ωB97X-D3(BJ) gives the gas-phase protolysis Rh(hfac)(CO)2 + HCl → RhCl(CO)2 + Hhfac (Hhfac: hexafluoroacetylacetone (enol), hfac: hexafluoroacetylacetonate) a distance between the Rh and O atoms of the reacting bond in the first reactant of 2.05 Å, a Rh–O Mayer bond order in the first reactant (reacting bond) of 0.74, a first reactant's Hirshfeld charge on rhodium of 0.25 e, a separation between the H and Cl atoms of the second reactant's reacting bond of 1.28 Å and a BO_Mayer(H–Cl) of the reacting bond in reactant 2 of 0.99.